Simulation summary

Calculations on neutral antisite Mo on the Sb sublattice in tetragonal HfMoSb [#139] (30-atom cell, chemical potentials of the pure elements) with r²SCAN yield an E_f of 3.44 eV. Calculations on a neutral Pd monovacancy in 1T-PdSe2 (27-atom simulation cell, Se-rich chemical potentials) with PET-OMAD-S (machine-learned potential) (remark: doubtful: it includes the strain energy of another functional's geometry) yield an E_f of 1.63 eV. Calculations on a neutral Pt-on-Nb antisite in Nb6PtAl [Pm-3] (32-atom cell, from the pure elements) with r²SCAN yield an E_f of -1.01 eV. Calculations on a neutral Si monovacancy (4-fold site) in tetragonal SrCuSi3 [#107] (25-atom cell, chemical potentials of the pure elements) with MACE-MPA-0 (machine-learned potential) yield an E_f of 0.20 eV. Calculations on neutral antisite Mg on the Cd sublattice (site 1 of 2) in trigonal ordered Mg0.5Cd0.5S [#156] (32-atom cell, chemical potentials of the pure elements) with r²SCAN yield an E_f of -1.75 eV. Calculations on neutral antisite Ir on the Al sublattice in tetragonal CaIrAl4Si2 [#123] (32-atom cell, chemical potentials of the pure elements) with PBEsol yield an E_f of 0.10 eV. With GAM, we obtain for a neutral C interstitial defect in rhombohedral Bi4As3 [#166] (28-atom simulation cell, Bi-rich chemical potentials) (remark: doubtful: it includes the strain energy of another functional's geometry) an E_f of 2.86 eV. With r²SCAN, we obtain for neutral antisite Cu on the Pd sublattice in tetragonal Pd2CuIn [#123] (32-atom cell, chemical potentials of the pure elements) an E_f of 0.98 eV. Calculations on neutral antisite As on the Sn sublattice (8-fold site) in trigonal Sn3As2Se6 [#147] (33-atom cell, chemical potentials of the pure elements) with r²SCAN yield an E_f of 2.04 eV. With HSE06, we obtain for a neutral Zr vacancy (4-fold site) in Zr4CuN2 [P21/m] (28-atom cell, from the pure elements) (remark: doubtful: it includes the strain energy of another functional's geometry) an E_f of 4.95 eV. With r²SCAN, we obtain for neutral antisite Ge on the Sn sublattice (site 3 of 3) in monoclinic ordered Sn0.5Ge0.5Te [#5] (36-atom cell, chemical potentials of the pure elements) an E_f of 0.51 eV. Calculations on a neutral Ge-on-Ir antisite (site 1 of 3) in La2Ir4ZnGe3 [P-4m2] (30-atom cell, from the pure elements) with optB88-vdW (remark: doubtful: it includes the strain energy of another functional's geometry) yield an E_f of 1.72 eV.